Calculations on the reaction MoI4* → MoI3* + I* on Si-terminated tetragonal MoSi2(112) precovered with 19.4 Mo per nm² (1.24 nm² cell) with harmonic transition-state theory on RPBE//rev-vdW-DF2 (remark: the barrier may be too high, as the path starts above the reactants' lowest state; the surface itself rearranges; the layer rearranges into a lower form than its reference; only an estimate, as no saddle converged; may be too fast, as any rise to the separated fragments isn't counted; further bonds break past the saddle) yield a log10 of the reactive sticking probability at 300 °C of 0.0.
Calculations on As_In in zinc-blende InP (N↑ − N↓ equivalent to 0 μB at q = +2 and 1 μB at q = +1) with r2SCAN (remark: such barriers missed their lab check, and real ones can be far lower) yield a non-radiative electron-capture barrier by Marcus theory, starting from charge state +2 of 0.23 eV, a classical hole-capture energy barrier from the crossing of the configuration-coordinate curves, initial charge +1 of 0.01 eV and a Marcus barrier for valence-band hole capture by the +1 charge state of 0.01 eV.
Calculations on the Sr_Hf–V_O complex in baddeleyite-type HfO₂ (O site with 3 Hf ligands, mean bond length 2.08 Å, net spin moment 1 μB when the charge is +1 and 0 μB when it is 0) with DD-r2SCAN (remark: one charge is never the lowest (negative U); the host also self-traps holes; such values missed their lab check) yield a vertical optical transition energy for hole ionization at q = +1 of 2.35 eV.
With r2SCAN, we obtain for N interstitial transport along the (101) twin in MnP-structured NiSi (remark: not checked against measurements; some host atoms leave their sites in the lowest form) a migration barrier along [1̄01] of 1.83 eV.
With binary-encounter-Bethe (BEB) theory on G0W0 levels//ωB97X-D3(BJ), we obtain for gaseous PtO(OH) (name: hydroxooxoplatinum) (remark: not checked against measurements) a k_ion (Maxwellian electrons, k_BT = 2 eV) of 1.8e-16 m³/s, a k_ion (Maxwellian electrons, k_BT = 3 eV) of 1.6e-15 m³/s, a k_ion (Maxwellian electrons, k_BT = 5 eV) of 1.1e-14 m³/s and a k_ion (Maxwellian electrons, k_BT = 10 eV) of 6.1e-14 m³/s.
With r2SCAN, we obtain for Al₃Ti in I4/mmm, tetragonal (D0₂₂-type, tensile strain along [001] with all other stress components relaxed) a true tensile stress at 1% strain of 2.19 GPa, a true tensile stress at 2.5% strain of 5.35 GPa, a true tensile stress at 5% strain of 10.2 GPa, a true tensile stress at 7.5% strain of 14.4 GPa, a true tensile stress at 10% strain of 17.9 GPa and a true tensile stress at 12.5% strain of 20.8 GPa.
Calculations on a single Ge atom adsorbed on monolayer MoTe₂ with transition-state theory on rev-vdW-DF2 with r2SCAN+rVV10's prefactor (remark: the same calculation in r2SCAN+rVV10 missed its lab check on barriers; functionals disagree on its spin; only a scale, as the barrier is under 3 kT) yield a surface-diffusion hop rate per path, lowest-barrier direction, 100 °C of 2e+10 s⁻¹, a surface-diffusion hop rate per path, lowest-barrier direction, 250 °C of 4.4e+10 s⁻¹ and a surface-diffusion hop rate per path, lowest-barrier direction, 400 °C of 6.9e+10 s⁻¹.
Calculations on polar orthorhombic Hf₀.₇₅Zr₀.₂₅O₂ (space group 29) with cation-site Ca at 6.25% and compensating O vacancies on 3.12% of the O sublattice (zero stress, single Hf₂₃Zr₇Ca₂O₆₂ SQS, single domain, axis 1 ∥ long axis, axis 3 ∥ P (fluorite reference)) with r2SCAN+rVV10 (remark: not checked against measurements) yield a d33 of -2.0 pm/V, a d31 of -0.9 pm/V, a d32 of -2.9 pm/V, a d15 of -1.9 pm/V, a d24 of 6.5 pm/V and a d33,f piezo coefficient of a clamped thin film (c-axis direction) of -3.22 pm/V.
With ωB97M-V//r2SCAN+rVV10, we obtain for the reaction Zr* + 4 F* + CH4(g) → Zr vacancy + ZrF3(CH3)(g) + HF(g) at a top Zr atom (originally bonded to 6 F; already out on the surface, 6.4 Å from its lattice site) on fluorine-terminated m-ZrO₂(1̄11) with a F surface density of 18.0 nm⁻² (reconstructed surface, 1.33 nm² cell) (remark: r2SCAN+rVV10 missed its lab check on which materials etch; the surface has many rebuilt forms, and lower ones may exist; the surface is metastable, as it has a lower form) a ΔE_rxn per atom removed (overall reaction) of 4.86 eV.
Calculations on the gas-phase ion-pair formation e⁻ + RuH(iPr-amd)(CO)2 → RuH(iPr-amd)(CO)⁻ + CO⁺ + e⁻ (iPr-amd: N,N'-diisopropylacetamidinato) with B2GP-PLYP-D3(BJ)//ωB97X-D3(BJ) (remark: not checked against measurements) yield a thermodynamic energy threshold E_thr at 0 K of 14.94 eV.
Calculations on an O atom (bonded to 2 In and 2 Zn at 1.99 to 2.27 Å) in amorphous 5:1:6 indium-gallium-zinc oxide (no defects, quench #6) with HSE06 on r2SCAN geometries (remark: such values missed their lab check; a learned potential made the glass) yield an oxygen-17 quadrupolar coupling C_Q of 4.71 MHz.
Calculations on a knocked-on silicon atom in Si₂N₂O (sinoite structure, c < b < a, PKA bonded to 3 N and 1 O, 200-atom cell, 0 K, recoil along [-1 0.3 -0.33], 23° from the nearest bond direction, impact parameter 0.6 Å to the O atom 1.5 Å ahead) with r2SCAN molecular dynamics (remark: not checked against measurements) yield a stored energy E_stored of the relaxed displacement damage from a primary knock-on atom of 32.6 eV of 7.42 eV and a stored energy E_stored of the relaxed displacement damage from a primary knock-on atom of 35.7 eV of 8.46 eV.
With DD-RSH-CAM, we obtain for Zn on Al's site in Al8SbAs7 in F-43m (an ordered alloy, on the 16e site with 3 As + 1 Sb neighbours at a mean 2.49 Å) a shortest Zn–As bond length, q = 0 of 2.45 Å, an off-center displacement of Zn (charge state 0) of 0.14 Å, a shortest Zn–As bond length, q = -1 of 2.47 Å and an off-center displacement of Zn (charge state -1) of 0.04 Å.
Calculations on a W atom (in Cl3HW; bonded to H and 3 Cl, and to 2 O of the surface) of the adsorbed product of the step O-WCl4* + AlHMe2 → O-WHCl3* + AlMe2Cl (earlier: WCl5 binds at O-H and loses Cl as HCl) on (101)-oriented α-cristobalite SiO₂ with a single-silanol surface concentration of 4.9 × 10¹⁴ cm⁻² (surface coverage 0.61 nm⁻²) with r2SCAN ΔSCF on r2SCAN+rVV10 geometries (remark: not checked against measurements; the product may have lower forms; about the mean of a spin-split line; less sure for a transition metal in a compound) yield an initial-state component of the W 4f7/2 binding energy shift with respect to W coordinated by 6 F atoms in gaseous WF₆ of -3.55 eV.
With PBEsol ΔSCF on r2SCAN+rVV10 geometries, we obtain for a surface O atom (bonded to 2 Ti, and to Hf of the adsorbate; level with the adsorbate-free surface's top heavy atom; one of 2 alike) beside reacted Hf(NMe2)4 (split into C6H18HfN3 (on O and Ti) and C2H6N (on Ti)) on bare rutile-phase TiO₂ (110) substrate (surface coverage 0.87 nm⁻²) (remark: its lab check passed, but had no case like this; other products may be lower) a binding energy E_b of the oxygen 1s level with respect to the vacuum level of the surface without adsorbates (calibrated to one measured line) of 535.95 eV and an O 1s binding energy shift relative to the substrate peak of -0.16 eV.
With optB88-vdW//rev-vdW-DF2, we obtain for acac dissociation from adsorbed Ir(acac)(CO)₂ into Ir(CO)₂* + acac* on O-precovered Ir(111) (5.0 O/nm²) (1.61 nm² cell, acac: acetylacetonate) (remark: the same calculation in rev-vdW-DF2 missed its lab check on clean surfaces' barriers; only an estimate, as no saddle converged) an activation energy from the adsorbed reactant of 1.04 eV, an E_a,app (from the gas-phase reactant) of -1.49 eV and a coverage-induced shift of the transition-state energy from its clean-surface value, both relative to the gas phase of 0.29 eV.
Calculations on an N atom (in C12H33HfN4; bonded to 2 C and Hf; one of 3 alike) of reacted Hf(NEtMe)4 (turned into C12H33HfN4 (with H from the slab, on O)) on (0001) surface of β-Si₃N₄ with OH and NH coverages of 6.0 and 6.0 nm⁻² (surface coverage 0.67 nm⁻²) with r2SCAN ΔSCF on r2SCAN+rVV10 geometries (remark: not checked against measurements; the surface is metastable, as it has a lower form; other products may be lower) yield a N 1s CLS (reference: N bound to 2 C and 1 Hf in gas-phase TEMAHf) of 0.37 eV, a N 1s binding energy shift excluding final-state screening, with respect to N bonded to 2 C and Hf in gas-phase TEMAHf of 1.21 eV and a screening contribution to the N 1s binding energy shift with respect to N bound to 2 C and Hf in gaseous TEMAH of -0.84 eV.
With r2SCAN+rVV10, we obtain for the band of the rock of CH2 bonded to C and Ru (mixed with the rock of CH3 bonded to C; C-C stretch of CH3 bonded to C; the higher in wavenumber of 2 such; one mode per cell) at the reacting site after the step Ru(dmbd)(CO)3 → Ru(dmbd)(CO)2* + CO* (dmbd = 2,3-dimethylbutadiene) on bare W(110) (1.1 nm² cell) (remark: not checked against measurements; the product may have lower forms) an IR intensity per cell from the dynamic dipole normal to the surface of 0.2 km/mol.
Calculations on the reaction SiF₃-SiH₂F + HF₂⁻ (Si-Si cleavage, aqueous, Si cluster model) (3 added explicit waters, c(etchant) = 1 mol/L, associative path instead of the lowest path located) with DLPNO-CCSD(T)/CBS//B3LYP-D4 plus ωB97M-V/SMD solvation (remark: this method missed its lab check) yield a Gibbs free energy barrier at 25 °C (largest rise from the reactants or any preceding minimum) of 73.2 kJ/mol.
Calculations on antipolar Pbca-HfO₂ with 6.25% of the host cations replaced by lanthanum and 1.56% of the oxygen sites left vacant to compensate (epitaxial constraint: polar phase (001), biaxial strain +1%, orientation of lowest energy for this phase, 1 SQS, Hf₃₀La₂O₆₃) with PBEsol (remark: not checked against measurements) yield a smallest pseudocubic lattice constant of 4.990 Å, an intermediate axis length of the pseudocubic unit cell of 5.094 Å and a longest cell edge in the pseudocubic setting of 5.312 Å.
With RPBE on r2SCAN+rVV10 geometries, we obtain for a ferroelectric Pca2_1 Hf₀.₅Zr₀.₅O₂(001) film sandwiched between Mo(110) electrodes under short-circuit conditions (8 cation planes thick, ordered alloy, bcc Mo strained to fit the film, abrupt single-domain model, polarization counted from cubic fluorite, with Hf in place of all the outermost cations at its top interface, polarized toward the top interface) (remark: the same calculation in HSE06 missed its lab check) an electron barrier Φ_e at the interface with negative bound polarization charge of 1.39 eV, a Φ_n (P pointing toward the interface) of 1.35 eV, a depth of the valence-band maximum below the electrode Fermi level (P away from the interface) of 2.76 eV and a hole barrier Φ_h at the interface with positive bound polarization charge of 2.80 eV.
With r2SCAN, we obtain for the V_O+H complex in a-InZnO with In:Zn = 1:5 (mean across sites) (remark: a learned potential made the glass; not checked against measurements; leaves out levels buried in the valence band, so may be too shallow; some of its traps are shallow in r2SCAN, and may ionise in a larger cell) an E_d − E_C (filled KS defect level), q = -1 of 0.10 eV.
Calculations on Ni(CH₂CHCH₂)* → Ni* + CH₂CHCH₂* (NiSi₂(111), Si-terminated, precovered with 7.8 Si nm⁻²) (cell cross-section 1.15 nm^2) with rev-vdW-DF2 (remark: this method missed its lab check on clean surfaces' barriers; the saddle has no imaginary mode on a rigid slab; DFT didn't follow the whole path; the clean surface's value is doubtful; it binds differently on the clean surface) yield a coverage-induced shift of the transition-state energy from its clean-surface value, both relative to the gas phase of 0.47 eV.
With PBEsol on HSE06 geometries, we obtain for Hf on Ge's site next to interstitial H in alpha-quartz GeO2 in P3121 (charge 0, spin 1/2, about C1 symmetry, nucleus: Ge with 4 O at 1.76 to 2.18 Å, with the most spin) (remark: this charge is never the stable one; the isotropic part lacks core polarization) an isotropic ⁷³Ge hyperfine constant of -500 MHz and a b(⁷³Ge) (hyperfine tensor with A∥ = a + 2b) of -11.8 MHz.